Formula  Space group  Case  Theory  Result
NaZn2GaO4  I-42m  (110) biaxial strain, ε∥ = +2%, ε⊥ = 0  r²SCAN  softest optical mode frequency at q = 0 (negative if unstable) 141.2 cm⁻¹; average high-frequency dielectric constant 3.637; polarization-averaged long-wavelength refractive index 1.907
La2SbTe  C2/m  -  PET-MAD-S 1.6 (machine-learned potential)  ω_max(Γ) of the simulation cell 132.9 cm⁻¹